[r2SCAN meta-GGA] CuScOSe (space group P4/nmm): nearest neighbours (Sc–O) = 2.09 Å, nearest neighbours (Cu–Se) = 2.50 Å
[r2SCAN+rVV10] Cs₂Tl₂Sb (space group C2/c): nearest neighbours (Tl–Sb) = 3.09 Å, nearest neighbours (Cs–Tl) = 3.81 Å